At the r2SCAN meta-GGA level, DyHfF7 in P2_1 shows an electron mass (along b) of 1.6 m_e, an electron mass (along a) of 1.7 m_e and an electron mass (normal to the ab plane) of 41 m_e.
At the r2SCAN meta-GGA level, ScNi4B in P6/mmm shows a mean Bader basin volume (Sc) of 10.6 Å³, a mean Bader basin volume (Ni) of 12.6 Å³ and a mean Bader basin volume (B) of 7.5 Å³.